{"formula": "Al5Ti4Ir", "sg": "P4/mmm, #123", "xc": "PBEsol", "ΔE_f [eV atom⁻¹]": -0.5}